Computed values

When BaTe₃ (001) with a Pb₂ZrTiO₆ (110) [perovskite (100)] overlayer is calculated with r2SCAN+rVV10 with HSE06 band edges, the VBO (Pb₂ZrTiO₆ relative to BaTe₃) is 0.622 eV.

We ran HSE06 + spin-orbit coupling on Si/Si0.6875Ge0.3125 on Si0.6875Ge0.3125(110) and found that its CBO (Si₀.₆₈₇₅Ge₀.₃₁₂₅ relative to Si) is 0.172 eV, its VBO (Si relative to Si₀.₆₈₇₅Ge₀.₃₁₂₅) is -0.184 eV, its calculated band gap E_g of Si is 1.03 eV and its calculated band gap E_g of Si₀.₆₈₇₅Ge₀.₃₁₂₅ is 1.02 eV.

We ran r2SCAN+rVV10 on Pt (100)/Ag₂ZnSnS₄ (001) (remark: this method failed a lab check: work of separation) and found that its interface separation energy is 1.58 J/m^2.

We ran r2SCAN+rVV10 with HSE06 band edges on ZnO (112̄0) with a MoSe₂ (0001) overlayer, lattice match 3 and found that its VBO (MoSe₂ relative to ZnO) is 1.34 eV and its CBO (MoSe₂ relative to ZnO) is 0.217 eV.

We ran r2SCAN+rVV10 on triclinic HfZrO₄ (101) [baddeleyite (-101)]/KZnF₃ (110) and found that its interface separation energy is 1.70 J/m^2, its shortest nearest-neighbor distance across the interface is 1.93 Å and its interface dipole potential step ΔV is -0.792 eV.

When R3m InSe(0001) on I41/a ZrGeO4(001) is calculated with r2SCAN+rVV10, the interface separation energy is 0.292 J/m^2, the shortest nearest-neighbor distance across the interface is 3.19 Å and the interface dipole potential step ΔV is -0.0406 eV.

When V (100)/MgO (100), lattice match 2 is calculated with r2SCAN+rVV10 (remark: this method failed a lab check: work of separation), the interface separation energy is 0.988 J/m^2.

We ran r2SCAN with HSE06 band edges on a film of GaPb on amorphous Al₂O₃ (remark: a learned potential made the glass; doubtful) and found that its p-type Schottky barrier is 4.25 eV.